Simulation summary

the aqueous reaction H2O2 + Si(OH)(OSiH3)3 → Si(OH)(OOH)(OSiH3)2 + SiH3(OH), undissociated molecules at 1 mol/L in pure water, no explicit solvent; r2SCAN-D4/SMD//B3LYP-D4 (remark: checked against only a few measurements); reaction Gibbs energy ΔrG at 25 °C: 26.4 kJ/mol
an interstitial O2 molecule in amorphous InGaZnO4 of low density (4.75 g/cm³), at a site beside a void where it rests at charge 0 as a triplet O2 molecule, with O bonded to no metal, and O bonded to no metal; r²SCAN (remark: a learned potential made the glass; not checked against measurements, and a related check on crystals missed; one site in one model; in a larger cell the conduction band may take its electrons); effective U of the defect: 0.37 eV
adsorption layer of NH on the (10-11) facet of epsilon-phase TaN with nitrogen termination, simulation cell of 1.12 nm² in the surface plane; r2SCAN+rVV10//rev-vdW-DF2 (remark: not checked against measurements; the surface itself rearranges); adlayer formation energy per adsorbate at 12.5/nm², with gaseous NH3 and H2 as reference states: 0.07 eV
Ca-Si co-doped wurtzite GaN with 25% Ca and 25% Si on the cation sites, 0 GPa, Ga24Ca12Si12N48 quasirandom supercell, single configuration; PBEsol (remark: not checked against measurements); longitudinal bulk acoustic wave velocity along the c axis, open circuit: 7.52 km s⁻¹
bare Ru(0001) surface, reaction C5H7O2* + H2O → Hacac + OH* at a full inhibitor layer of acetylacetone (enol) (bound by Hacac → C5H7O2* + ½ H2; 2.5 per nm²), lateral cell area 1.57 nm², under 10 Pa of gas; transition-state theory on rev-vdW-DF2//r2SCAN+rVV10 (remark: r2SCAN+rVV10 missed its lab check on layers' densities and losses); Arrhenius desorption energy E_des of the gaseous product, T = 250 °C: 1.00 eV; log10 of the desorption rate constant of the gaseous product in s⁻¹ at 250 °C: 10.2
aqueous-phase conversion of [Fe(H2O)6]³⁺ to [Fe(H2P2O7)(H2O)4]⁺ by uptake of H2P2O7²⁻ and loss of 2 H2O, ligand, in any protonation state: pyrophosphate; PBE0-D3(BJ)/SMD//B3LYP-D4 with 12 explicit outer waters (remark: the same calculation in ωB97M-V/SMD missed its lab check; the method's mean absolute error on like measurements is 2.2 log units); log10 K_assoc at T = 25 °C: 7.8
bare W(100) surface, one impact of a neutral 8 eV He atom, θ = 0° from the surface normal, impact parameters b1 = 1.45 Å and b2 = 1.70 Å (both top-layer W), T_slab = 0 K, depth = 0 at the topmost host atom, negative above; r2SCAN molecular dynamics (remark: one trajectory, not a mean); kinetic energy of the target slab 99.8 fs into the simulation: 0.24 eV
rock-salt ZrN (space group Fm-3m), Sc on Zr's site; PBEsol (remark: not checked against measurements); trace of the relaxation volume tensor: -1.4 Å³; dE_f/dε for biaxial strain in the (001) plane, tension positive: 37 meV/%; ∂E_form/∂ε for [100] uniaxial loading with free lateral relaxation, tensile strain positive: 15 meV/%
the reaction Al(CH3)2F* → Al(CH3)F* + CH3* on Al-terminated Al3Ta(110); harmonic transition-state theory on rev-vdW-DF2 (remark: this method missed its lab check on barriers; the saddle has no imaginary mode on a rigid slab); log10 of the rate constant of the forward reaction in s⁻¹ at 200 °C: 8.5; log10 of the rate constant of the forward reaction in s⁻¹ at 300 °C: 9.3; log10 of the rate constant of the forward reaction in s⁻¹ at 400 °C: 9.9; 300 °C reverse rate constant per site at unit coverages, log10(k/s⁻¹): 9.9; log10 of the probability of reaction per surface impingement from the gas at 300 °C: 0.0
HfZrO4 (space group P21), Sb on Hf's site, an ordered alloy, with the pure elements as reservoirs; rev-vdW-DF2 with HSE06 band edges (remark: not checked against measurements); defect formation energy at mid-gap: 7.43 eV; favored charge state for the Fermi level at the gap center: 1 e
SrRuO3/t-PbTiO3 (P4mm)/SrRuO3 (001) junction with SrO-terminated electrodes at zero bias (short circuit), 17 cation planes thick, ending in TiO2, cubic perovskite SrRuO3 strained to fit the film, abrupt single-domain model, with Hf in place of all the outermost cations at its top interface, at the top electrode; TASK on r2SCAN+rVV10 geometries (remark: the same calculation in r2SCAN+rVV10 missed its lab check; sensitive to spin; a band edge is near the Fermi level in r2SCAN+rVV10, so carriers may spill into the film; carriers spilled into the film in r2SCAN+rVV10, so barriers and fields reflect a pinned band edge, not the interface; includes any change in the interface's bonding); change in electron Schottky barrier height on polarization reversal (P away from minus toward the electrode): 0.95 eV
clean a-HfO2, etch step *OH + *OH → *O + H2O(g) (H2O forming from OH and a neighbouring OH; once the site has reacted with 2 HF), lateral cell area of 1.19 nm²; r2SCAN+rVV10 (remark: one patch of a glass that a learned potential made); O-H separation at the saddle point (bond formed in the reaction): 1.07 Å; r(O-H) at the TS, bond broken: 1.46 Å; O-Hf interatomic distance at the saddle point, shorter of two bonds the reaction breaks: 2.34 Å; O–Hf distance at the saddle point, longer of two bonds broken by the reaction: 2.46 Å; ν_imag of the transition state (lower bound): 400 cm-1
acidic hydrolysis of Ge(OH)3-OSiH3 (model cluster for the oxide of SiGe) at its Ge–O bond using H3O⁺ in aqueous medium, 1 M etchant, 3 more waters treated explicitly, associative channel; ωB97M-V/SMD//B3LYP-D4 (remark: this method missed its lab check; probably too high, as the hydronium must stay beside the bond); ΔG of the reactant complex vs. separated reactants (25 °C): 29.9 kJ/mol; activation free energy from the separated reactants to the first transition state (Ge–O bond formation) at 25 °C: 49.3 kJ/mol; ΔG(INT1, adduct) at 25 °C relative to separated reactants: 46.2 kJ/mol; Gibbs free energy of the second intermediate (adduct) relative to the separated reactants at 25 °C: 56.4 kJ/mol; relative Gibbs energy of TS3 (Ge-O scission and H transfer, 25 °C, separated reactants = 0): 59.4 kJ/mol; free energy of the product complex with respect to the isolated reactants at 25 °C: 47.3 kJ/mol
MnP-type nickel monosilicide (space group Pnma), Nb_Ni defect; PBEsol (remark: not checked against measurements); P_min, lowest principal value of the elastic dipole tensor Pij (P > 0 for expansion): 11.1 eV; middle principal value of the elastic dipole tensor Pij (positive = expands the crystal): 11.2 eV; maximum eigenvalue of the elastic dipole tensor Pij (positive = expansive): 16.0 eV
monoclinic gallium(III) oxide, C_O-C_O complex, charge -1, spin 1/2, on the O site with 3 Ga at a mean 1.87 Å and the O site with 3 Ga at a mean 1.87 Å, about C2h symmetry, nucleus: C with 1 C at 1.47 Å and 3 Ga at 1.99 Å, part of the defect and with the most spin, mean of 2 alike; HSE06; A(¹³C) principal value (smallest in magnitude): -14.4 MHz; middle principal component of the carbon-13 HFC tensor (ordered by magnitude): -15.0 MHz; ¹³C hyperfine tensor eigenvalue with the largest absolute value: 69.2 MHz; core polarisation term of the ¹³C isotropic HFCC: -31.1 MHz
α-cristobalite SiO2(101) with a single-silanol density of 4.9 nm⁻², band of the rock of CH2 bonded to C and Si (the lower in wavenumber of 2 such; one mode per cell) at the reacting site after the step O-H* + Si(nPr)(OMe)3 → O-Si(nPr)(OMe)2* + MeOH, lateral cell size 1.6 nm²; r2SCAN+rVV10 (remark: the product may have lower forms); share of the assigned vibration in the band: 57 %